First-principles data

At the PBEsol level, antifluorite lithia (+1.2% biaxial strain parallel to (001)) shows an ε(0) of 7.7. When unstrained Li2O (Fm-3m) is measured, the static permittivity is 8.1 (single crystal, 298 K).
According to PBE, CuAu-ordered GaP$_{0.5}$As$_{0.5}$ (P-4m2) (+1% biaxial strain parallel to (001)) (remark: doubtful) has an ε(0) of 15.7.
At the r2SCAN level, Y$_2$InN$_3$ (P-3m1) shows an ε(0) of 40.2.
According to PBEsol, lithium iodide (Fm-3m) has an ε(0) of 14.0. As measured, it has a static permittivity of 16.85.
At the PBEsol level, Al$_3$P$_2$As (Imm2) shows an ε(0) of 10.9.
According to PBE, wurtzite aluminium phosphide (P6$_3$mc) (+3% axial strain in the [1-100] direction) has an ε(0) of 10.6. Measurements on unstrained AlP (zincblende, F-43m) find a static permittivity of 9.8.
According to PBE, ordered In$_{0.5}$Al$_{0.25}$Ga$_{0.25}$P$_{0.75}$As$_{0.25}$ (Pmm2) (at 1 GPa) (remark: doubtful) has an ε(0) of 13.5.
According to PBE, Zr$_4$Co$_4$BiSb$_3$ (P-43m) (remark: doubtful) has an ε(0) of 28.6.
According to LDA, TiSnS$_4$ (I-4) (-1.5% axial strain in the [001] direction) (remark: doubtful) has an ε(0) of 13.4.
At the PBE level, Sr$_2$SiN$_2$Cl$_2$ (C2/m) shows an ε(0) of 12.8.
According to PBEsol, HfSnO4 (Cmmm) (-0.75% biaxial strain in the (001) plane) has an ε(0) of 16.9.
According to PBE+D3(BJ), ordered W$_{0.5}$Mo$_{0.5}$S$_2$ (Pm) (+1% biaxial strain parallel to (001)) has an ε(0) of 12.7.
According to PBEsol, InAl$_2$N$_3$ (P3m1) (-1.5% biaxial strain parallel to (0001)) (remark: doubtful) has an ε(0) of 9.9.
According to PBEsol, monoclinic KO$_3$Cl (P2$_1$/m) has an ε(0) of 5.1. When it is measured, the static permittivity is 5.1 (298 K, at 60 MHz).
At the PBEsol level, fluorite cadmium(II) fluoride (-4.5% uniaxial deformation along [110], cell otherwise fixed) shows an ε(0) of 7.1. In experiments on unstrained CdF2 (fluorite, Fm-3m), the static permittivity is 8.33 (298 K).
At the PBEsol level, ScAl$_3$O$_6$ (R-3) shows an ε(0) of 12.3.
At the PBE level, lanthanum copper oxyselenide (P4/nmm) (-2% biaxial strain parallel to (001)) shows an ε(0) of 20.8.
According to r2SCAN, In2GaAl2P5 (R3m) (+3.6% uniaxial strain along [1-100]) (remark: doubtful) has an ε(0) of 11.4.
According to PBE+D3(BJ), Hf$_2$ZrS$_6$ (P-3m1) (+1.5% axial strain in the [1-100] direction) has an ε(0) of 32.9.
At the PBE level, low cristobalite (silicon dioxide) (-1% axial strain in the [110] direction) shows an ε(0) of 4.0. When unstrained SiO2 (cristobalite, P41212) is measured, the static permittivity is 3.81 (ceramic, microwave frequency).
At the PBEsol level, Cd2Zn2S3Se (P3m1) (remark: doubtful) shows an ε(0) of 9.8.
According to PBE, Al2PAs (R3m) (-2.4% biaxial strain in the (0001) plane) has an ε(0) of 10.8.
At the PBE level, SrCa2F6 (I4/mmm) (-2% biaxial strain in the (001) plane) shows an ε(0) of 8.0.
At the PBEsol level, ordered Ga$_{0.5}$Al$_{0.5}$BN$_2$ (Cm) (-1.5% axial strain in the [001] direction) shows an ε(0) of 10.4.
According to PBE, CsCl-type cesium auride has an ε(0) of 10.3.
According to PBE, ordered Sc$_{0.75}$In$_{0.25}$N (C2/m) (+1.5% biaxial strain parallel to (001)) has an ε(0) of 57.6.
According to PBEsol, ordered MgS$_{0.5}$Se$_{0.5}$ (P3m1) (-1% axial strain in the [0001] direction) has an ε(0) of 7.1.
According to PBEsol, ScGaO$_3$ (R32) has an ε(0) of 18.6.
According to PBEsol, vacancy-ordered double perovskite cesium chloroplatinate (Fm-3m) has an ε(0) of 5.6.
At the r2SCAN level, rosiaite (lead metaantimonate) (+2.4% biaxial (10-10) strain at constant perpendicular cell length) shows an ε(0) of 23.5.
According to PBE, ordered Hg$_{0.5}$Mg$_{0.5}$S (P3m1) (remark: doubtful) has an ε(0) of 12.7.
At the PBEsol level, Mg2CdZnSe4 (R-3m) (remark: doubtful) shows an ε(0) of 33.8.